{"formula": "V2W2S5Te3", "sg": "Cm, no. 8", "xc": "r2SCAN+D3(BJ)", "avg. distance from V to its 4 NNs [Å]": 2.355}